## Sb impurity in Cu at 380 °C and −0.8 GPa
PBEsol barriers and modes in the five-frequency model results
remark: positive pressure is hydrostatic tension
decimal logarithm of the solute diffusion coefficient in square centimetres per second: -15.58